{"formula": "isolated Al adatom on Cu(111) under 3% biaxial tensile strain", "xc": "r2SCAN+rVV10", "nearest Cu neighbor distance in the transition-state geometry of the most favorable hop [angstrom]": 2.33, "height h at the TS of the most favorable hop, above the top atom of the clean surface [angstrom]": 1.78, "QTAIM (Bader) charge at the saddle point of the lowest-barrier hop [e]": 0.85, "absolute Hirshfeld spin moment of the adatom at the saddle point of the easiest hop [Bohr magnetons]": 0.00}
{"formula": "freestanding (111)-oriented ZrO2 thin film 6 cation layers thick, cut from the ferroelectric orthorhombic Pca2_1 phase", "case": "polar axis c, 1×2 cell, 2 OH⁻ on the positive face and 2 H⁺ on the negative face, doped with 1 Si for Zr per 92 Å² cell, dopants in the middle layers", "xc": "LDA on r2SCAN+rVV10 geometries", "remark": "not checked against measurements", "Si incorporation energy with uptake of α-cristobalite SiO2 and release of monoclinic ZrO2 [eV per Si]": 1.759}
{"formula": "reaction Ti(C6H6)2(g) + 2 SiH2I2(g) → TiSi2(s) + C6H6(g) + 3 C2H2(g) + 2 H2(g) + 4 I(g)", "xc": "r2SCAN+rVV10//rev-vdW-DF2", "remark": "this method missed its lab check, putting depositions too far uphill", "ΔEel for the reaction [eV]": 12.83, "Gibbs reaction energy at 200 °C, all gases at 1 bar each [eV]": 8.33, "Gibbs reaction energy at 300 °C, all gases at 1 bar each [eV]": 7.45, "Gibbs reaction energy at 400 °C, all gases at 1 bar each [eV]": 6.57}
{"formula": "reaction Co(CF3)(CO)3(g) + e⁻ → Co(CO)3(g) + CF3⁻(g)", "xc": "ωB97M-V//ωB97X-D3(BJ)", "remark": "not checked against measurements; the double hybrid and the other functionals disagree; a ground state's spin is unsure", "thermochemical threshold at 0 K [eV]": 0.24}
{"formula": "CH adsorbed on the Al/Cu-terminated (101) surface of θ-CuAl2", "xc": "r2SCAN+rVV10//rev-vdW-DF2", "remark": "the same calculation in rev-vdW-DF2 missed its lab check", "formation energy ΔEf with respect to gaseous CH4 and H2 [eV]": 1.73}
{"formula": "clean (10-10)-oriented GaN surface", "case": "C atom (in C8H13Pt; bonded to H and 2 C; one of 2 alike) of reacted Pt(MeCp)Me3 (split into C8H13Pt (on Ga and N) and CH3 (on Ga)), at a coverage of 1.01/nm²", "xc": "r2SCAN ΔSCF on r2SCAN+rVV10 geometries", "remark": "not checked against measurements; other products may be lower", "core-level C 1s binding-energy shift (relative to C bonded to H, 2 C and Pt in gaseous Pt(MeCp)Me3, a mean over 4 such atoms) [eV]": -0.35, "initial-state part of the C 1s shift (relative to C bonded to H, 2 C and Pt in gaseous Pt(MeCp)Me3, a mean over 4 such atoms) [eV]": 1.09, "final-state (screening) part of the C 1s shift (relative to C bonded to H, 2 C and Pt in gaseous Pt(MeCp)Me3, a mean over 4 such atoms) [eV]": -1.44}
{"formula": "adsorbate-free Si(001)-(2x1)", "case": "band of the wag of GeH2 bonded to Ge (one mode per cell) at the reacting site after the step Ge2H6(g) → Ge2H5* + H* (at neighbouring atoms of two dimers in one row (bare Si and bare Ge)), 2.4 nm² surface cell", "xc": "PBEsol", "remark": "not checked against measurements; the product may have lower forms", "IR band intensity per simulation cell (electric field along the surface normal) [km/mol]": 14}
{"formula": "a-InGaO (In:Ga = 3:1)", "case": "Ga atom (with a share of the trapped electrons; neighbours O at 1.84, 1.90 and 1.99 Å; nearest metal In at 2.82 Å; 1.6 Å from the defect) at an O vacancy with one H 2.3 Å away (charge -1; as H on metal; the missing O was bonded to 4 In; the metals nearest to the vacant site are Ga at 1.6 Å, In at 2.2 Å, In at 2.3 Å, In at 2.6 Å and In at 3.7 Å)", "xc": "LAK on r2SCAN geometries", "remark": "such values missed their lab check; a learned potential made the glass; it may ionize in a larger cell; metals trap two of the electrons, and in HSE06 such forms are almost never as stable as charge +1; the sign means little, as η is near 1", "⁷¹Ga C_Q [MHz]": 26.0, "η (EFG)": 0.92}